compound, space group, case, theory, result, expt.
Ho2AlS, "Cmcm, orthorhombic", -, r2SCAN+rVV10, B0 84 GPa, -
clinopyroxene MgGeO3, -, -, r2SCAN, B0 128 GPa, "bulk modulus = 127 GPa (high-clinoenstatite, powder, 298 K, Birch-Murnaghan fit with K' fixed at 4, high-pressure XRD)"
Ca4SiP4, "P-43n, cubic", -, r2SCAN+rVV10, volumetric mass density 2.51 g/cm^3; formation energy ΔEcp relative to the most competing phases -40 meV per atom; cohesion energy 4.33 eV per atom, -
Ba4CeMn3O12, R-3m, -, r2SCAN+U, theoretical Eg (direct) 2.50 eV, -
stannite-type CuZn2InSe4, -, -, "HSE06 with spin-orbit coupling, on the junction's k-mesh", theoretical band gap of the junction material with spin-orbit coupling 1.34 eV, -
Ba3Se2S, "P-3m1, trigonal", -, r2SCAN+rVV10, B0 43 GPa, -
TaNi4P2, "P4_2/mnm, tetragonal", "(310) slab, ISPIN = 1", r2SCAN, surface energy γ 2.00 J m⁻², -
Hf4SiN2, "Cmcm, orthorhombic", -, r2SCAN, volumetric mass density 12.45 g/cm^3; formation energy ΔEcp relative to the most competing phases 85 meV per atom; cohesion energy 7.02 eV per atom; N(EF) 0.38 per eV per atom, -